First-principles data

According to GGA-PBEsol, orthorhombic Al6 Cr3 Fe2 (space group Immm, #71) (remark: doubtful: the cell and its end members may not have kept one structure) has an energy relative to the composition-weighted average of Fe<sub>5</sub>Al<sub>6</sub> and Cr<sub>5</sub>Al<sub>6</sub> in their Immm forms of 18.62 meV per atom.